{"compound": "neutral OV center in 3C-SiC with three Ge cap atoms under (+0.3, +0.3, −2)% strain", "method": "ΔSCF r2SCAN with Berry-phase dipoles", "z component of the Stark dipole [D]": -0.329}